Simulation summary

At the r²SCAN+rVV10 level, Te substituting for As (3-fold site) in As2Se3 [C2/m] (8.33% Te) shows a lattice parameter a of 13.68 Å, a lattice parameter b of 3.820 Å, a c-axis lattice parameter of 9.515 Å, an average distance from the dopant site to its 3 nearest neighbors of 2.650 Å and a per-atom volume change ΔV/V0 of 2.586 %.
At the r²SCAN level, Mg2Pd3Si [R-3m] shows a lattice parameter a of 5.426 Å and a c-axis lattice parameter of 11.27 Å.